compound; symmetry; system; method; remark; result
TlICl4; No. 15; -; r2SCAN; -; "ρ 3.25 g/cm^3; ΔE vs. competing phases 26 meV atom⁻¹; cohesive energy 2.05 eV/atom"
double perovskite MoMgBa2O6; -; -; PBE; -; "ρ 6.01 g/cm^3; ΔE vs. competing phases -42 meV atom⁻¹; cohesive energy 5.66 eV/atom"
K2SiF6; No. 164; -; the Bethe-Salpeter equation (on r2SCAN's bands); -; "BSE binding energy of the lowest singlet exciton 1.863 eV; energy offset ΔE of the lowest optically bright exciton from the lowest singlet state 545 meV; total oscillator strength density of the lowest-lying bright exciton 3.17 per nm³; f_osc (first bright exciton, optimal polarization) 9.5 per nm³; energy of the lowest singlet exciton relative to the lowest triplet 259.4 meV"
NiVGe; No. 62; -; r2SCAN; -; "ρ 7.66 g/cm^3; ΔE vs. competing phases -55 meV atom⁻¹; cohesive energy 4.80 eV/atom; DOS at the Fermi level 0.15 per eV per atom"
GaMo2ZrC2; No. 194; NSP calculation; r2SCAN; -; average volume per atom 13.0 Å3/atom
TlNa5S4; No. 122; -; r2SCAN; -; heat of formation -0.92 eV/atom
V2Rb2HCl5; No. 38; -; r2SCAN+U+rVV10; -; "maximum magnetic moment on an individual atom 1.94 Bohr magnetons; spontaneous magnetization 0.00 T"
CuFe2LiAs2; No. 129; -; r2SCAN; the magnetic order is undecided; "maximum magnetic moment on an individual atom 2.72 Bohr magnetons; spontaneous magnetization 0.70 T; absolute spin polarisation at the Fermi level 13 %; energy advantage of parallel spin alignment over the best alternative arrangement 4 meV per magnetic atom"
MnCoNiO6; No. 149; -; r2SCAN+U; the magnetic order is undecided; "maximum magnetic moment on an individual atom 2.63 Bohr magnetons; spontaneous magnetization 0.24 T; energy advantage of parallel spin alignment over the best alternative arrangement -2 meV per magnetic atom"
Ir3Hf; No. 194; -; the learned potential PET-MAD, at its own relaxed structure and not DFT's; -; "relaxed volume (MLIP only) 15.38 Å3/atom; ΔEf (MLIP-only relaxation) -0.831 eV/atom; MLIP E_hull (MLIP-relaxed structure) 14 meV atom⁻¹"
Heusler Ni2LiGe; -; -; the RPA on formation and cohesion (on PBEsol's orbitals); -; RPA energy of formation ΔEf -0.35 eV/atom
FePbO4; No. 13; -; r2SCAN+U; -; calculated smallest direct gap 0.17 eV
HgAgTlTe2; No. 119; -; r2SCAN+rVV10; -; average volume per atom 29.3 Å3/atom
AuYCl6; No. 5; -; r2SCAN+rVV10; -; magnetic moment 0.00 μB per atom
RbScO2; R-3m; -; r2SCAN+U; -; "ρ 4.10 g/cm^3; ΔE vs. competing phases 288 meV atom⁻¹"
Ni4Li3F18; No. 146; -; r2SCAN+U; the magnetic order is undecided; "maximum magnetic moment on an individual atom 2.20 Bohr magnetons; spontaneous magnetization 0.13 T; energy advantage of parallel spin alignment over the best alternative arrangement 0.0 meV per magnetic atom"
RhTaTe4; C2/m; -; r2SCAN+rVV10; -; calculated Eg 0.00 eV
SrAg2SiS4; No. 23; -; r2SCAN+rVV10; -; magnetic moment 0.00 μB per atom
LuLaTe3; No. 63; -; BEEF-vdW; -; ρ 6.83 g/cm^3
Mn2LiO4; No. 74; -; r2SCAN; -; magnetic moment 0.00 μB per atom
Cr2KO4; No. 11; -; PBE; -; magnetic moment 0.71 μB per atom
SnLi2; No. 164; -; r2SCAN; -; magnetic moment 0.00 μB per atom
CoB2O4; No. 82; double counting: following, kelvin: 600; PBEsol+DMFT at 600 K, paramagnetic; -; "paramagnetic bandgap Eg calculated with DMFT 5.5 eV; maximum persistent local moment μ_loc (one Cartesian component, paramagnetic DMFT) 2.9 Bohr magnetons; largest instantaneous local magnetic moment along one axis from DMFT 2.90 Bohr magnetons"
Li7Mn2AgBi4; Cm; -; r2SCAN+rVV10; -; "ρ 6.37 g/cm^3; cohesive energy 2.64 eV/atom"